Calculated properties

## ordered Hf0.5Zr0.5O2 in No. 7, W-for-Hf substitution neighboring a Ga-for-Hf substitution (W_Hf–Ga_Hf), polar orthorhombic phase, Hf and Zr in alternate (001) planes, charge -2, spin 3/2, about C1 symmetry, nucleus: O with 2 Zr at 2.11 to 2.23 Å, 1 W at 2.19 Å and 1 Hf at 2.26 Å, 2.19 Å from the atom with the most spin
r2SCAN on HSE06 geometries results
remark: in a test radical the isotropic part was over 25% off the all-electron value
a_iso(¹⁷O): -6.37 MHz
axial component of the ¹⁷O hyperfine tensor, (A∥ − A_iso)/2: 1.48 MHz

## cubic Y2O3 in Ia-3, Bi on Y's site, charge -3, spin 1/2, on the Y site with 6 O at a mean 2.28 Å, about C1 symmetry, nucleus: O with 3 Y at 2.10 to 2.27 Å, 3.2 Å from the atom with the most spin
DD-PBE0 on HSE06 geometries results
remark: this charge is never the stable one
a_iso(¹⁷O): -10.4 MHz
axial component of the ¹⁷O hyperfine tensor, (A∥ − A_iso)/2: -4.14 MHz
CQ(¹⁷O): -1.29 MHz
integrated spin magnetization in the atom's Voronoi volume: 0.039 electrons

## anatase TiO2 in No. 141, Co-for-Ti substitution (Co_Ti), charge +1, spin 1, about Cs symmetry, nucleus: O with 1 Co at 1.80 Å and 2 Ti at 2.20 to 2.40 Å, 1.8 Å from the atom with the most spin
PBEsol on HSE06 geometries results
remark: a lower, rearranged state exists; another electronic state than HSE06's
a_iso(¹⁷O): -11.5 MHz
axial component of the ¹⁷O hyperfine tensor, (A∥ − A_iso)/2: -29.3 MHz
CQ(¹⁷O): -1.81 MHz
integrated spin magnetization in the atom's Voronoi volume: 0.620 electrons

## baddeleyite (ZrO2), Ru-for-Zr substitution (Ru_Zr), charge -3, spin 1/2, about C1 symmetry, nucleus: O with 3 Zr at 2.07 to 2.16 Å, 2.99 Å from the atom with the most spin
HSE results
remark: this charge is never the stable one
a_iso(¹⁷O): -17.9 MHz
axial component of the ¹⁷O hyperfine tensor, (A∥ − A_iso)/2: -3.24 MHz
CQ(¹⁷O): -0.42 MHz
asymmetry parameter of the electric-field-gradient (EFG) tensor: 0.25
integrated spin magnetization in the atom's Voronoi volume: 0.027 electrons
spin-up minus spin-down s occupation in the atom's PAW sphere: 0.002 electrons

## rutile SnO2, Cr-for-Sn substitution (Cr_Sn), charge 0, spin 1, about D2h symmetry, nucleus: O with 1 Cr at 1.96 Å and 2 Sn at 2.08 Å, 1.96 Å from the atom with the most spin, mean of 4 alike
DD-PBE0 on HSE06 geometries results
a_iso(¹⁷O): 2.46 MHz
axial component of the ¹⁷O hyperfine tensor, (A∥ − A_iso)/2: 1.80 MHz
CQ(¹⁷O): 5.96 MHz
integrated spin magnetization in the atom's Voronoi volume: 0.001 electrons

## hexagonal La2O3 in P-3m1, N on O's site next to Zr on La's site, charge +3, spin 1/2, on the O site with 4 La at a mean 2.39 Å, about C1 symmetry, nucleus: O with 1 N at 1.36 Å and 5 La at 2.61 to 2.94 Å, 1.36 Å from the atom with the most spin
r2SCAN on HSE06 geometries results
remark: in a test radical the isotropic part was over 25% off the all-electron value
a_iso(¹⁷O): -36.5 MHz
axial component of the ¹⁷O hyperfine tensor, (A∥ − A_iso)/2: -38.0 MHz

## alpha-quartz SiO2 in P3221, interstitial Ir, charge +2, spin 1/2, about C1 symmetry, nucleus: O with 2 Si at 1.68 to 1.69 Å and 1 Ir at 2.07 Å, 2.07 Å from the atom with the most spin
PBEsol on HSE06 geometries results
a_iso(¹⁷O): -4.51 MHz
axial component of the ¹⁷O hyperfine tensor, (A∥ − A_iso)/2: -1.74 MHz
CQ(¹⁷O): 6.34 MHz
integrated spin magnetization in the atom's Voronoi volume: 0.006 electrons

## alpha-Al2O3 in R-3c, interstitial Ni, charge +2, spin 1, about S6 symmetry, nucleus: O with 4 Al at 1.85 to 1.99 Å, 4.62 Å from the atom with the most spin, mean of 6 alike
PBEsol on HSE06 geometries results
a_iso(¹⁷O): -0.82 MHz
axial component of the ¹⁷O hyperfine tensor, (A∥ − A_iso)/2: -0.38 MHz
CQ(¹⁷O): 2.26 MHz
integrated spin magnetization in the atom's Voronoi volume: 0.004 electrons

## monoclinic HfO2, Ta-for-Hf substitution neighboring an In-for-Hf substitution (Ta_Hf–In_Hf), charge +1, spin 1/2, about C1 symmetry, nucleus: O with 3 Hf at 2.03 to 2.16 Å, 2.74 Å from the atom with the most spin
HSE results
a_iso(¹⁷O): -9.62 MHz
axial component of the ¹⁷O hyperfine tensor, (A∥ − A_iso)/2: -10.5 MHz
CQ(¹⁷O): -1.35 MHz
asymmetry parameter of the electric-field-gradient (EFG) tensor: 0.52
integrated spin magnetization in the atom's Voronoi volume: 0.060 electrons
spin-up minus spin-down s occupation in the atom's PAW sphere: 0.002 electrons

## tetragonal SrTiO3, Ru-for-Ti substitution (Ru_Ti), charge -1, spin 1/2, about C4h symmetry, nucleus: O with 2 Ti at 1.94 to 1.98 Å and 2 Sr at 2.66 to 2.69 Å, 4.26 Å from the atom with the most spin, mean of 4 alike
PBEsol on HSE06 geometries results
remark: some of the distortion may be the host's own
a_iso(¹⁷O): -0.41 MHz
axial component of the ¹⁷O hyperfine tensor, (A∥ − A_iso)/2: -0.98 MHz
CQ(¹⁷O): -0.56 MHz
integrated spin magnetization in the atom's Voronoi volume: 0.006 electrons

## O1 Zn1, Mg-for-Zn substitution neighboring a Cu-for-Zn substitution (Mg_Zn–Cu_Zn), charge 0, spin 1/2, about C1 symmetry, nucleus: O with 1 Cu at 1.89 Å and 3 Zn at 1.99 Å, 1.89 Å from the atom with the most spin
r2SCAN on HSE06 geometries results
remark: in a test radical the isotropic part was over 25% off the all-electron value
a_iso(¹⁷O): -44.7 MHz
axial component of the ¹⁷O hyperfine tensor, (A∥ − A_iso)/2: -22.5 MHz

## monoclinic Ga2O3, Ti-for-Ga substitution neighboring a Be-for-Ga substitution (Ti_Ga–Be_Ga), charge +1, spin 1/2, on the Ga site with 4 O at a mean 1.84 Å and the Ga site with 6 O at a mean 2.00 Å, about Cs symmetry, nucleus: O with 1 Be at 1.92 Å and 2 Ga at 2.10 Å, with the most spin
HSE results
a_iso(¹⁷O): -51.5 MHz
axial component of the ¹⁷O hyperfine tensor, (A∥ − A_iso)/2: -133 MHz
CQ(¹⁷O): -14.3 MHz
asymmetry parameter of the electric-field-gradient (EFG) tensor: 0.06
integrated spin magnetization in the atom's Voronoi volume: 0.915 electrons
spin-up minus spin-down s occupation in the atom's PAW sphere: 0.013 electrons

## zircon-type HfSiO4, Ti-for-Hf substitution neighboring an Al-for-Si substitution (Ti_Hf–Al_Si), charge +1, spin 1, about C1 symmetry, nucleus: O with 1 Al at 1.80 Å and 2 Hf at 2.20 to 2.36 Å, with the most spin
DD-PBE0 on HSE06 geometries results
a_iso(¹⁷O): -24.4 MHz
axial component of the ¹⁷O hyperfine tensor, (A∥ − A_iso)/2: -63.7 MHz
CQ(¹⁷O): -14.7 MHz
integrated spin magnetization in the atom's Voronoi volume: 0.856 electrons

## Mg1 O1, Ti-for-Mg substitution neighboring a Ga-for-Mg substitution (Ti_Mg–Ga_Mg), charge 0, spin 1/2, about C2v symmetry, nucleus: O with 5 Mg at 2.01 to 2.16 Å and 1 Ga at 2.24 Å, 3.5 Å from the atom with the most spin, mean of 2 alike
r2SCAN on HSE06 geometries results
remark: this charge is never the stable one; in a test radical the isotropic part was over 25% off the all-electron value
a_iso(¹⁷O): 11.5 MHz
axial component of the ¹⁷O hyperfine tensor, (A∥ − A_iso)/2: 1.43 MHz